Compound	Space group	Theory	Remark	Ratio of bulk to shear moduli (K/G)	Longitudinal speed of sound [km/s]	Shear wave velocity [km/s]	Debye-averaged speed of sound [km/s]	Debye temperature T_D [K]	Minimum lattice thermal conductivity [W m-1 K-1]
AuCu₄Nd	F4̄3m	DFT-r2SCAN	metallic, and in good metals electrons carry most of the heat	3.37	3.99	1.84	2.08	249	0.69
IrCoSc₂	Fm3̄m	DFT-r2SCAN	metallic, and in good metals electrons carry most of the heat	1.94	5.17	2.86	3.18	375	0.95
PdSrP₂O₇	Imma	DFT-r2SCAN	-	2.22	5.23	2.78	3.10	387	1.1
InRh₂Sc₂	Immm	DFT-r2SCAN	metallic, and in good metals electrons carry most of the heat	3.70	4.80	2.14	2.42	271	0.72
Bi₆Ti₆Zr	P6/mmm	DFT-r2SCAN	metallic, and in good metals electrons carry most of the heat	1.70	4.15	2.38	2.65	283	0.64
Ti₂S₃	R3̄	DFT-r2SCAN	metallic, and in good metals electrons carry most of the heat	1.36	6.83	4.16	4.60	525	1.2
NiNa₂Si₄O₁₀	P1̄	r2SCAN+U	-	1.50	6.18	3.67	4.06	520	1.4
Au₂Ba₅O₈	I4/mmm	DFT-r2SCAN	-	2.60	4.21	2.12	2.38	273	0.70
NbTi₅N₆	C2/m	DFT-r2SCAN	metallic, and in good metals electrons carry most of the heat	1.57	9.68	5.68	6.29	879	2.6
low-temperature rhombohedral Mo₄GaS₈	-	DFT-r2SCAN	-	1.76	5.85	3.33	3.70	420	1.0
Mg₂CaSr₃Ba₂Si₄O₁₆	P3m1	DFT-r2SCAN	-	1.69	6.60	3.80	4.22	535	1.4
FeSeBr7	Pc	r2SCAN+U+rVV10	-	2.62	2.10	1.06	1.19	110	0.23